Calculated properties

tetragonal Hf₂Si(110) (space group I4/mcm)
functional: r2SCAN+rVV10
surface energy: 2.91 J/m²